Computed values

crystal  space group  system  functional  remark  result
YB6  Pm-3m  Cl substituting for B, 1 in 24  optB88-vdW  -  density of states within about 0.4 eV of the Fermi level 0.141 states/eV per atom
HfTi7N8  C2/m  V substituting for Ti (site 4 of 4), 1 in 21  HSE06  doubtful: the cells may differ in a second way, such as a distortion that only some of them made, so their differences needn't come from the stated change  density of states within about 0.4 eV of the Fermi level 0.303 states/eV per atom
hexagonal Sr2Au3Ga6  P-62m  -  r2SCAN  -  density of states within about 0.4 eV of the Fermi level 0.379 states/eV per atom
monoclinic La2YCo9  C2/m  iron substitutional on cobalt (12-fold site), on 1 of 27 sublattice sites  PBEsol  -  density of states within about 0.4 eV of the Fermi level 1.388 states/eV per atom; spin polarisation near the Fermi level -54.88 %; net spin moment of the cell 29.12 μB; largest spin moment on one atom 2.158 μB
rhombohedral Sc2Mn3Al  R-3m  lutetium substitutional on scandium, on 1 of 8 sublattice sites  r²SCAN+SOC  -  density of states within about 0.4 eV of the Fermi level 0.847 states/eV per atom
Laves phase RbBi2  -  -  optB88-vdW  doubtful: the k-mesh, or the interpolation on it, may be too coarse  density of states within about 0.4 eV of the Fermi level 0.300 states/eV per atom
AlB2-type NbB2  P6/mmm  Er substituting for Nb, 1 in 8  PBEsol  -  density of states within about 0.4 eV of the Fermi level 0.477 states/eV per atom; spin polarisation near the Fermi level -40.27 %; net spin moment of the cell 1.984 μB; largest spin moment on one atom 2.425 μB
rhombohedral RbEuS2  R-3m  phosphorus substitutional on sulfur, on 1 of 14 sublattice sites  r2SCAN  -  density of states within about 0.4 eV of the Fermi level 0.563 states/eV per atom; spin polarisation near the Fermi level 94.91 %; net spin moment of the cell 41 μB; largest spin moment on one atom 6.394 μB
cubic Yb4As3  -  neutral ytterbium vacancy, 28 atoms per supercell  MVS  -  density of states within about 0.4 eV of the Fermi level 0.660 states/eV per atom
Ba8Pt5  Amm2  neutral Ba vacancy (9-fold site), 26-atom cell  rev-vdW-DF2  -  density of states within about 0.4 eV of the Fermi level 0.593 states/eV per atom
Y2Ga2Se  C2/m  -  BEEF-vdW  -  density of states within about 0.4 eV of the Fermi level 0.244 states/eV per atom
tetragonal HfSb2  P4/nmm  -  OFR2  doubtful  density of states within about 0.4 eV of the Fermi level 0.343 states/eV per atom
tetragonal HfZrCN  I-4m2  neutral hafnium vacancy (next to 4 C and 2 N), 32 atoms per supercell  LDA  -  density of states within about 0.4 eV of the Fermi level 0.249 states/eV per atom
Mo2C  P-31m  P substituting for C (site 2 of 2), 1 in 9  r²SCAN+SOC  -  density of states within about 0.4 eV of the Fermi level 0.645 states/eV per atom
Ti4Pt2SiGe3  Amm2  -  r2SCAN  -  density of states within about 0.4 eV of the Fermi level 0.625 states/eV per atom; shear modulus (Hill average) 84.66 GPa; Young's modulus (Hill average) 216.9 GPa; energy of mixing from Ti2PtSi2 and Ti2PtGe2 in the P4/mbm structure 0.223 meV/atom; Poisson's ratio (Hill average) 0.281; longitudinal speed of sound in a polycrystal 5.593 km/s
Mn4Fe2Pd2Co3Ni  I4mm  -  r2SCAN  -  density of states within about 0.4 eV of the Fermi level 0.434 states/eV per atom; spin polarisation near the Fermi level -35.60 %; largest spin moment on one atom 3.897 μB; energy of mixing from Mn2FePdNi2 and Mn2FePdCo2 in the P4mm structure -24.92 meV/atom